formula	symmetry	system	theory	electron mobility from full matrix elements [cm²/(V s)]
Cd₃AsI₃	Pm	carriers: electrons	full matrix elements in PBEsol, on HSE06's bands	280
MgCu₂SiTe₃S	Cm	carriers: electrons	full matrix elements in PBEsol, on HSE06's bands	360